First-principles data

Compound; Symmetry; Theory; Result
CuAl2-type NiTa2; -; rVV10; density of states within about 0.2 eV of the Fermi level 1.026 states/eV per atom
orthorhombic ZrMg2O4; Imma; PET-OMAD-S (machine-learned potential); "shear modulus (Hill average) 67.06 GPa; Young's modulus (Hill average) 173.2 GPa; Poisson's ratio (Hill average) 0.291; longitudinal speed of sound in a polycrystal 7.460 km/s; transverse speed of sound in a polycrystal 4.047 km/s; elastic Debye temperature 590.3 K"